compound, space group, case, method, remark, result, experimental value
Ba2ZnTe2F2, P-4m2, -, PBE0, without LO-TO splitting, highest zone-center phonon frequency 257 cm-1, -
MgZnS2, Pna21, "(001) biaxial strain, ε = -0.5%", DFT-r2SCAN, -, lattice constant a 6.741 Å; lattice constant b 7.802 Å; lattice constant c 6.387 Å; density 3.041 g/cm³; mean distance to the nearest neighbour 2.359 Å; shortest distance from Mg to its first shell of neighbours 2.433 Å, -
ScPdCuGe2, I-4m2, "-3.6% biaxial strain parallel to (001), zero out-of-plane strain", WC, -, "density of states within about 0.2 eV of the Fermi level 0.358 states/eV per atom; energy relative to the unstrained cell 34.91 meV/atom; mean in-plane stress, positive in tension -10.50 GPa", -
Rb2MgI2Cl2, I4/mmm, -, DFT-PBEsol, -, elastic constant C33 38.20 GPa; elastic constant C44 4.31 GPa; highest zone-centre vibration of the computed cell 332.9 cm⁻¹; Poisson's ratio (Hill average) 0.315; longitudinal speed of sound in a polycrystal 2.723 km/s; transverse speed of sound in a polycrystal 1.414 km/s, -
Rh4Sn7Pb, P-43m, -, DFT-r2SCAN, -, formation energy -0.36 eV/atom, -
ScNi2B2, C2/c, -, DFT-HSE06, -, density of states within about 0.2 eV of the Fermi level 0.387 states/eV per atom, -
La4Pt4IBr3, Cm, -, rVV10, doubtful: two programs disagree under rVV10, mean electron effective mass 2.06 m_e, -
Pb4SnSTe4, R-3m, -, r2SCAN+rVV10, -, computed smallest direct gap 0.624 eV, -
Pt2CuAl3, P-3m1, -, DFT-r2SCAN, -, lowest optical phonon at the zone centre (negative if imaginary) 59.54 cm⁻¹, -
RhInO4, P21/c, -, HISS, "doubtful: a missing or small moment may come from starting with too little spin, or none", computed band gap 1.06 eV, -
Hf2SnS2Se4, P3m1, -1.5% biaxial strain in the (0001) plane, rVV10, without LO-TO splitting, highest zone-center phonon frequency 316 cm-1, -
Ba4MgZn, P4/mmm, -, WC+SOC, -, computed band gap 0.00 eV, -
BaBeSbH, P3m1, -, AM05, -, hole mass (harmonic mean over directions) 0.717 m_e, -
Sc3Ru2Cu, P4/mmm, lattice fixed to that of Ti3Ru2Cu, OFR2, -, density of states within about 0.2 eV of the Fermi level 0.537 states/eV per atom, -
ScNi4In, Cmmm, -, HSE03, -, computed band gap 0.00 eV, -
Sr2AsCl, R-3m, -, vdW-DF2, -, mean electron effective mass 0.23 m_e, -
LuIrF6, R-3, -, BLYP, without LO-TO splitting, highest zone-center phonon frequency 590 cm-1, -
SnMo3Se2Te6, P3m1, -, r2SCAN+rVV10, doubtful, density of states within about 0.4 eV of the Fermi level 0.226 states/eV per atom, -
NbW, P4/nmm, -, PET-OMAD-S (machine-learned potential), -, elastic constant C44 66.72 GPa; Poisson's ratio (Hill average) 0.347; longitudinal speed of sound in a polycrystal 4.696 km/s; transverse speed of sound in a polycrystal 2.271 km/s; elastic Debye temperature 298.1 K, -
Ti3W3Si4, Amm2, -, DFT-HSE06, -, computed band gap 0.00 eV, -
InGaAl3N5, R3m, +3% biaxial strain in the (0001) plane, DFT-HSE06, -, computed smallest direct gap 2.491 eV, -
W3Zn, Pm-3n, -, DFT-HSE06, -, formation energy 0.26 eV/atom, -
zinc metaborate, Cccm, -, B3LYP, -, lowest optical phonon at the zone centre (negative if imaginary) -113.0 cm⁻¹, -
magnesium orthovanadate, Cmce, "(001) biaxial strain, ε = -0.5%", PET-MAD-S 1.6+D3(BJ) (machine-learned potential), -, volume 10.8 Å³/atom, -
magnesium titanate, Cmc21, -, r2SCAN+D3(BJ), -, lowest optical phonon at the zone centre (negative if imaginary) 80.60 cm⁻¹; mean electronic relative permittivity 4.865; long-wavelength refractive index (mean over directions) 2.206, "MgTiO3 (geikielite (hexagonal), R-3): refractive index 2.19 (mean index)"
rubidium tetrafluorozincate, I4/mmm, lattice fixed to that of Rb2CdF4, DFT-PBEsol, doubtful: two programs disagree under PBEsol; without LO-TO splitting, highest zone-center phonon frequency 412 cm-1, -
Ru2CuAl, Fm-3m, -, OFR2, -, density of states within about 0.2 eV of the Fermi level 1.204 states/eV per atom; mean Fermi velocity 3.590 10⁵ m/s, -
Sc3Ni2Ga, P4/mmm, -, WC, -, density of states within about 0.2 eV of the Fermi level 0.669 states/eV per atom, -
aluminum diboride, P6/mmm, -1.2% uniaxial deformation along [11-20], DFT (LDA), -, "density of states within about 0.2 eV of the Fermi level 0.122 states/eV per atom; energy relative to the unstrained cell 2.280 meV/atom; uniaxial stress, positive in tension -7.392 GPa", -
MnSF, P3m1, -, r2SCAN+rVV10, not the ground state, computed band gap 0.00 eV, -
Ti2CSb, P63/mmc, -, DFT-PBEsol, -, lowest optical phonon at the zone centre (negative if imaginary) 80.28 cm⁻¹, -
Mg3Hg2O5, I4/mmm, -, DFT-HSE06, doubtful: it includes the strain energy of another functional's geometry, formation energy -1.61 eV/atom, -